Calculations on AgNi<sub>2</sub>In (P6<sub>3</sub>/mmc, No. 194) with WC yield a calculated bandgap of 0.00 eV. With HSE06, we obtain for Cd4MgHgSe5Te (Cm) a calculated bandgap of 1.28 eV.